Simulation summary

HSEsol predicts that hexagonal AlAu2Hf [P6_3/mmc] has a computed band gap of 0.0 eV.